First-principles data

r2SCAN predicts that the (11-20) surface of NbMn2 Laves phase has a surface formation energy of 2.18 J m⁻².

OFR2 predicts that Mn2 Si1 Ti1 (No. 123) has a highest magnetic moment on any atom of 1.18 Bohr magnetons, a μ_0M_s of 0.48 T, an unsigned degree of spin polarisation at E_F of 92 % and a magnetic energy difference ΔE = E_other − E_FM (lowest-energy other order) of 58 meV per magnetic atom.

SCAN predicts that Nb1 O6 Ru1 Sr2 (No. 98) has a crystal density of 6.16 g/cm³ and a DOS(E_F) of 0.13 per eV per atom.

r2SCAN predicts that the (110) surface of Na2ZnSnO4 (I-42m) (remark: may be polar) has a surface formation energy of 1.41 J m⁻².

r2SCAN predicts that Ba1 Gd1 O1 (No. 129) (remark: the magnetic order is undecided) has a highest magnetic moment on any atom of 6.94 Bohr magnetons, a μ_0M_s of 0.00 T, an unsigned degree of spin polarisation at E_F of 0.00 % and a magnetic energy difference ΔE = E_other − E_FM (lowest-energy other order) of -13 meV per magnetic atom.

r2SCAN predicts that B3 Nb2 Rh2 (No. 7) has a crystal density of 8.86 g/cm³, an energy above the convex hull of competing phases of 36 meV/atom, a cohesion energy of 6.70 eV atom⁻¹ and a DOS(E_F) of 0.40 per eV per atom.

r2SCAN+U+rVV10 gives Bi2 O4 V1 (No. 10) an average volume per atom of 15.1 Å³ per atom.

r2SCAN gives the (100) surface of Fe2Pd3CuAl6 (P4/mmm) a surface formation energy of 1.53 J m⁻².

r2SCAN gives Cu2 Li1 Nd1 O4 (No. 131) a spin polarisation of the current along its most favourable direction of 0.00 %, a maximal altermagnetic spin-splitting energy of 0.00 eV, an average altermagnetic (AM) splitting of opposite-spin bands of 0.000 eV and an energy by which the lowest altermagnetic ordering is favored over its best non-AM competitor of -33.3 meV per magnetic atom.

r2SCAN gives Tb3Fe2Si3 (Cmcm) a spin polarisation of the current along its most favourable direction of 0.00 %, a maximal altermagnetic spin-splitting energy of 0.00 eV, an average altermagnetic (AM) splitting of opposite-spin bands of 0.000 eV and an energy by which the lowest altermagnetic ordering is favored over its best non-AM competitor of -60.7 meV per magnetic atom.

r2SCAN+rVV10 predicts that O5 Sn3 Ti1 (No. 2) has a computed electronic band gap of 0.88 eV.

r2SCAN+U predicts that Co1 O4 Sb1 (No. 13) has a computed E_g (direct) of 1.52 eV.